Computed values

an overlayer of NH$_{2}$ on Si-terminated MnP-type RhSi(011) (axes b < a < c) (1.58 nm² surface supercell) was studied in r2SCAN+rVV10//rev-vdW-DF2 (remark: not checked against measurements; the surface itself rearranges; may be far too high, as forms that rebuild the surface were set aside), where its mean energy of formation per adsorbate from NH$_{3}$(g) and H$_{2}$(g) at 13.9 per nm² equals -0.13 eV.